First-principles data

compound & system & method & remark & Si 2p binding energy shift with respect to the same atom without the defect [eV] \\
\hline
SiO$_{2}$ film on (1$\bar{1}$00)-oriented 4H-SiC & Si atom (bonded to 3 C at 1.89 to 1.95 Å and 1 Si at 2.51 Å; 1.5 Å from the defect's centre; 1.1 Å into the 4H-SiC from the interface) at an O vacancy (charge 0; 0.3 Å into the amorphous SiO2 from the interface) in a stack & r²SCAN ΔSCF on HSE06 geometries & atoms' shifts narrowly missed their lab check; one small model of the interface; the frozen core made Si's shifts 12% too large in test molecules & -0.62 \\